Computed values

HSEsol gives HgZn4Te5 (100) (space group I-4m2) (4.4 Å film) an E_vac − E_VBM of 5.7 eV.